First-principles data

a-InGaZnO4, Zn atom (bonded to 4 O at 1.92 to 2.02 Å), melt-quench model no. 8, without defects; r²SCAN with semicore states (remark: such values missed their lab check; a learned potential made the glass); quadrupole coupling C_Q of ⁶⁷Zn: 19.0 MHz